According to HSEsol, ZnZrNb2O8 in C2/c, monoclinic has a cell volume per atom of 10.9 Å^3/atom.
At the r2SCAN level, LiSc2Rh3 in P4/mmm shows an average surface energy γ_avg of the Wulff particle of 1.678 J/m2, a surface area fraction of the dominant form on the equilibrium crystal shape of 21 %, a flatness of the equilibrium crystal shape of 1.3, an elongation of the equilibrium crystal habit of 1, a degree of sphericity of the equilibrium crystal habit of 0.95 and a ΔE_f (5 nm particle) of -0.563 eV per atom.
According to r²SCAN+U+rVV10, the (101) surface of Pb5Ti5O14 in P1 has a γ_surf of 1.12 J/m2.
At the r2SCAN level, the (121) surface of CaIn2S4 in Imma shows a γ_surf of 0.49 J/m2.
According to HSE06, as a correction to r²SCAN+rVV10, a (01-12)-oriented YCuTe2 surface in P3m1, trigonal (against: Si) (remark: a learned potential puts a cut that couldn't be used 0.10 J/m² lower) has a HSE06-calculated ionization energy (IE) of 4.93 eV and a depth of the HSE06 conduction band minimum below the vacuum level of 3.80 eV.
At the r2SCAN level, Zr3CoAs2 in Pnma, orthorhombic shows a cell volume per atom of 18.0 Å^3/atom.
At the RPBE level, the (11-20) surface of TiNbGa in P63/mmc (slab: large) shows an energy of chlorine adsorption with the revised Perdew–Burke–Ernzerhof (RPBE) functional of -2.32 eV.
At the r²SCAN+rVV10 level, a (102)-oriented In2SiTe surface in I-42d, tetragonal shows a γ_surf of 0.67 J/m2.
According to the study of a defect in DD-RSH-CAM (with r²SCAN's lattice and size correction), interstitial F in wurtzite ZnO in P63mc has a depth of the defect donor level below the conduction band edge (DD-RSH-CAM functional) of 3.24 eV, a defect acceptor level above the VBM (DD-RSH-CAM) of 2.11 eV and a depth of the deepest CTL from the closest band edge (DD-RSH-CAM functional) of 1.81 eV.
According to r²SCAN, from the Fermi surface, Zr2Co2Ga in Immm, orthorhombic has an average unscreened plasma frequency of 3.81 eV.
At the r2SCAN level, a (110)-oriented CeRuRh surface in Imma, orthorhombic shows an electron work function of 3.29 eV.
According to r2SCAN, a (10-14)-oriented Ti2VMo2 surface in R-3m, rhombohedral has an electron work function of 3.52 eV.